Simulation summary

Within r²SCAN, $\mathrm{V_{C}}^{0}$ in Sc$_{8}$C$_{3}$N (space group R$\bar{3}$m, rhombohedral) (24-atom host supercell, chemical potentials taken from the elemental phases) is found to have a formation energy of 2.41 eV. $\mathrm{V_{S}}^{0}$ in SnHgS (space group P$\bar{1}$, triclinic) (36-atom host supercell, chemical potentials taken from the elemental phases) was studied in BLYP (remark: doubtful: it includes the strain energy of another functional's geometry), where its formation energy equals 0.79 eV. $\mathrm{Au_{Ga}}^{0}$ in GaAuMg$_{2}$Sr (space group I4mm, tetragonal) (25-atom host supercell, chemical potentials taken from the elemental phases) was studied in HSE (remark: doubtful: it includes the strain energy of another functional's geometry), where its formation energy equals -0.78 eV. A neutral P vacancy in Na2AgPO4 (space group I-42m) (32-atom cell, from the pure elements) was studied in GGA-PBEsol, where its formation energy equals 11.76 eV. Within LDA, $\mathrm{V_{S}}^{0}$ (site 1 of 4) in MoNbS$_{2}$Se$_{2}$ (space group Pm, monoclinic) (24-atom host supercell, chemical potentials taken from the elemental phases) (remark: doubtful: it includes the strain energy of another functional's geometry) is found to have a formation energy of 4.25 eV. A neutral Sn-on-Au antisite in Zr6AuSn (space group Pm-3) (32-atom cell, from the pure elements) was studied in r²SCAN+SOC (remark: doubtful: it includes the strain energy of another functional's geometry), where its formation energy equals 0.11 eV. Within LDA, $\mathrm{Sb_{Pd}}^{0}$ (12-fold site) in SnPd$_{6}$Sb$_{2}$ (space group P$\bar{6}$2m, hexagonal) (27-atom host supercell, chemical potentials taken from the elemental phases) (remark: doubtful: it includes the strain energy of another functional's geometry) is found to have a formation energy of 2.08 eV. Within GGA-PBEsol, $\mathrm{O_{i}}^{0}$ in Al$_{2}$Ag$_{3}$Au$_{3}$ (space group P$\bar{6}$2m, hexagonal) (24-atom host supercell, chemical potentials taken from the elemental phases) is found to have a formation energy of -1.31 eV. Within HSE, $\mathrm{Mo_{W}}^{0}$ (next to 2 Mo and 6 W) in MoW$_{8}$ (space group I4/mmm, tetragonal) (W-rich case, periodic cell with 27 atoms) (remark: doubtful: it includes the strain energy of another functional's geometry) is found to have a formation energy of -0.03 eV. $\mathrm{V_{Sn}}^{0}$ (site 1 of 2) in Sn$_{4}$PbTe$_{5}$ (space group C2/m, monoclinic) (30-atom host supercell, chemical potentials taken from the elemental phases) was studied in HSE (remark: doubtful: it includes the strain energy of another functional's geometry), where its formation energy equals 0.90 eV. $\mathrm{V_{W}}^{0}$ (site 1 of 2) in W$_{2}$NbTa$_{3}$C$_{3}$ (space group P3m1, trigonal) (36-atom host supercell, chemical potentials taken from the elemental phases) was studied in PET-OMAD-S (machine-learned potential), where its formation energy equals 2.42 eV. Within HSE, $\mathrm{Se_{Ga}}^{0}$ in a sheet of GaNi$_{5}$Se$_{2}$ (32-atom host supercell, chemical potentials taken from the elemental phases) (remark: doubtful: it includes the strain energy of another functional's geometry) is found to have a formation energy of 1.99 eV.